DFT results

formula; space group; functional; result
C17H13NO3; P-1; r2SCAN+rVV10; "average Bader charge of C 0.23 e; average Bader charge of H 0.08 e; average Bader charge of O -1.20 e; average Bader charge of N -1.29 e"
RbBi₂(SeO₃)F₅; No. 14; DFT (r2SCAN); "average Bader charge of Rb 0.91 e; average Bader charge of Bi 2.21 e; average Bader charge of Se 2.08 e; average Bader charge of O -1.16 e; average Bader charge of F -0.79 e"
CoHfF₆; No. 12; r2SCAN+U+rVV10; "average Bader charge of Co 1.58 e; average Bader charge of Hf 2.93 e; average Bader charge of F -0.75 e"
TiPt₉Ga₂; No. 123; DFT (r2SCAN); "average Bader charge of Ti 1.71 e; average Bader charge of Pt -0.41 e; average Bader charge of Ga 0.97 e"
Tl₂ThBr₆; No. 14; r2SCAN+rVV10; "average Bader charge of Tl 0.71 e; average Bader charge of Th 2.44 e; average Bader charge of Br -0.64 e"
La₂PN; No. 13; DFT (r2SCAN); "average Bader charge of La 1.74 e; average Bader charge of P -1.74 e; average Bader charge of N -1.74 e"
CaIn2TiO6; R3; DFT (r2SCAN); "average Bader charge of Ca 1.59 e; average Bader charge of In 1.95 e; average Bader charge of Ti 2.35 e; average Bader charge of O -1.31 e"
Yb₄Ge₃O₉F₆; No. 63; DFT (r2SCAN); "average Bader charge of Yb 2.30 e; average Bader charge of Ge 2.51 e; average Bader charge of O -1.33 e; average Bader charge of F -0.80 e"
Rb₆U₂Mo₄O₂₁; No. 2; DFT (r2SCAN); "average Bader charge of Rb 0.89 e; average Bader charge of U 3.07 e; average Bader charge of Mo 2.70 e; average Bader charge of O -1.06 e"
CaYCu₂; No. 38; DFT (r2SCAN); "average Bader charge of Ca 1.30 e; average Bader charge of Y 1.46 e; average Bader charge of Cu -1.38 e"
Ga₂SeS₂; No. 44; DFT (r2SCAN); "average Bader charge of Ga 1.24 e; average Bader charge of Se -0.68 e; average Bader charge of S -0.90 e"
La2Be2GeO7; P-421m; DFT (r2SCAN); "average Bader charge of La 2.20 e; average Bader charge of Be 1.76 e; average Bader charge of Ge 2.47 e; average Bader charge of O -1.48 e"